Simulation summary

tetragonal CoRh (No. 123)
functional: GGA-PBE
total magnetic moment per atom: 0.92 Bohr magnetons per atom

trigonal NbWS3Te (No. 156), at a (0001) biaxial strain of +0.8%, indices referred to the ordered structure's axes
functional: LDA
remark: doubtful
electronic DOS in a window of about ±0.4 eV centered on the Fermi energy: 0.417 states/eV per atom

monoclinic Hf3Zr3SiC2N3(010) surface (No. 8), 5.0 Å thick
functional: GGA-PBEsol
surface energy per unit area: 3.36 J/m²

orthorhombic ordered Sn0.25Si0.75O2 (No. 65), neutral missing O atom (next to 2 Si and 1 Sn), 24-atom host supercell, chemical potentials taken from the elemental phases
functional: SevenNet-l3i5 (machine-learned potential)
formation energy E_f: 4.36 eV

orthorhombic TiGeO4(010) surface (No. 65), 9.8 Å thick
functional: GGA-PBE
surface energy per unit area: 0.95 J/m²

Pb3S2Se (I4/mmm), neutral Pb vacancy (next to 5 S and 1 Se), 30-atom cell, from the pure elements
functional: PET-OMat-S (machine-learned potential)
formation energy E_f: 1.85 eV

MnP-type PtGe (Pnma), (001) surface, 12.2 Å film
functional: PET-OMAD-S (machine-learned potential)
surface energy per unit area: 1.29 J/m²

orthorhombic YGe3(001) surface (No. 63), 5.8 Å thick
functional: PET-OMAD-S (machine-learned potential)
surface energy per unit area: 1.14 J/m²

VCo2Sn (Fm-3m), (110) surface, 4.3 Å film
functional: PW91
total magnetic moment per atom: 0.02 Bohr magnetons per atom

monoclinic InB2N3 (No. 8)
functional: PET-MAD-S 1.6 (machine-learned potential)
volume: 10.7 Å3/atom

orthorhombic W3GeSi5(010) surface (No. 42), 20.5 Å thick
functional: r²SCAN+SOC
remark: doubtful: it includes the strain energy of another functional's geometry
surface energy per unit area: 2.43 J/m²

ordered Sn0.5Si0.5O2, (010) film, thickness ≈ 10 Å, indexed as {110} in the underlying tetragonal cell
functional: GGA-PBEsol
E_vac − E_VBM: 7.06 eV

monoclinic Zr3Ti4N7 (No. 12), neutral missing N atom (site 4 of 4), 42-atom supercell
functional: GGA-PBEsol
electronic DOS in a window of about ±0.4 eV centered on the Fermi energy: 0.405 states/eV per atom

TaNbC2 (C2/m), (010) surface, 6.3 Å film
functional: PET-OMat-S (machine-learned potential)
surface energy per unit area: 2.86 J/m²

O3-NaScO2 (R-3m), (11-20) surface, 9.4 Å film
functional: GGA-PBEsol
calculated band-gap energy: 3.12 eV

tetragonal Ga3As2P (No. 119), neutral antisite As on the P sublattice, 30-atom supercell
functional: PBE0@PBE
calculated max. energy gap near EF: 2.298 eV
calculated energy gap between occupied and unoccupied states: 2.298 eV